DFT results

gas-phase cleavage of the Rh⁺–F bond in RhF⁺ to give Rh⁺ and F by ωB97M-V//ωB97X-D3(BJ) (remark: not checked against measurements; an atom's spin-orbit lowering may be too small) → reaction energy for dissociation at 0 K 2.17 eV